First-principles data

crystal & space group & theory & Drude plasma frequency [eV] & rms Fermi velocity ⟨v_F²⟩^(1/2) [×10⁵ m/s] & ρλ [×10⁻¹⁶ Ω m²] & minimum unscreened plasma frequency [eV] & highest plasma frequency ω$_{p}$ in any direction [eV] & electrical resistivity times electron mean free path (ρ·λ) for transport along the best axis [×10⁻¹⁶ Ω m²] \\
\hline
tetragonal CuPt$_{6}$Mo & P4/mmm, No. 123 & r²SCAN & 3.82 & 3.63 & 13.7 & 3.45 & 3.99 & 12.8 \\